Simulation summary

compound  symmetry  case  functional  work function [eV]
tetragonal Pd8Cu  I4/mmm, tetragonal  (1 1 0) surface, 11.5 Å thin film  r²SCAN  5.1